First-principles data

According to HSE06, Ba2MgS2I2 (I4/mmm, tetragonal) has a calculated bandgap of 3.2 eV.